Computed values

Compound & Space group & Method & Result & experimental value \\
\hline
RbLuS$_{2}$ & R-3m & r²SCAN & mass density 5.16 g cm⁻³; formation energy ΔE$_{cp}$ relative to the most competing phases -197 meV per atom; cohesive energy E$_{c}$ 4.85 eV per atom & - \\
Th$_{2}$SiAs & P4/mmm & r²SCAN & mass density 8.56 g cm⁻³; formation energy ΔE$_{cp}$ relative to the most competing phases -10 meV per atom; cohesive energy E$_{c}$ 6.05 eV per atom; DOS(E$_{F}$) 0.43 per eV per atom & - \\
emplectite BiCuS$_{2}$ & - & r²SCAN+rVV10 & mass density 6.48 g cm⁻³; formation energy ΔE$_{cp}$ relative to the most competing phases -3 meV per atom; cohesive energy E$_{c}$ 3.58 eV per atom & density 6.38 g/cm³ (emplectite) \\
Zr$_{6}$IrIn$_{2}$ & P-62m & r²SCAN & mass density 8.06 g cm⁻³; cohesive energy E$_{c}$ 5.59 eV per atom; DOS(E$_{F}$) 1.045 per eV per atom & - \\
PdTiTe$_{2}$ & Pmn2$_{1}$ & GGA-PBEsol & mass density 6.80 g cm⁻³ & - \\
CsAu$_{3}$ & Pmmm & r²SCAN & mass density 8.95 g cm⁻³; cohesive energy E$_{c}$ 2.87 eV per atom; DOS(E$_{F}$) 0.217 per eV per atom & - \\
TlMoO2F3 & P21 & r²SCAN & mass density 5.69 g cm⁻³; formation energy ΔE$_{cp}$ relative to the most competing phases 6 meV per atom; cohesive energy E$_{c}$ 4.63 eV per atom & - \\
SrMg$_{3}$Si & P4/nmm & r²SCAN & mass density 2.53 g cm⁻³; formation energy ΔE$_{cp}$ relative to the most competing phases 51 meV per atom; cohesive energy E$_{c}$ 2.55 eV per atom; DOS(E$_{F}$) 0.33 per eV per atom & - \\
ZrNI & R-3m & r²SCAN+rVV10 & mass density 6.10 g cm⁻³; formation energy ΔE$_{cp}$ relative to the most competing phases 14 meV per atom; cohesive energy E$_{c}$ 5.73 eV per atom & ZrNI (FeOCl type, Pmmn): density 5.31 g/cm³ (X-ray density, X-ray powder diffraction) \\
NaPtB & Cmce & r²SCAN & mass density 7.00 g cm⁻³; formation energy ΔE$_{cp}$ relative to the most competing phases 60 meV per atom; cohesive energy E$_{c}$ 4.62 eV per atom; DOS(E$_{F}$) 0.34 per eV per atom & - \\
kesterite AZTS & - & r²SCAN & mass density 4.77 g cm⁻³; formation energy ΔE$_{cp}$ relative to the most competing phases -12 meV per atom; cohesive energy E$_{c}$ 3.28 eV per atom & density 4.822 g/cm³ (pirquitasite, calculated from X-ray cell, X-ray diffraction) \\
BiCdO2I & P4mm & rev-vdW-DF2 & mass density 6.89 g cm⁻³ & - \\